Calculated properties

hcp Nb (space group P63/mmc)
functional: PBE
density ρ: 8.285 g cm⁻³
mean NN distance: 2.868 angstrom
lattice parameter along the a axis: 2.868 angstrom
unit-cell parameter c: 5.229 angstrom
shortest interatomic distance involving Nb: 2.868 angstrom
measured: Nb (Im-3m): density 8.6 g/cm³ (wire)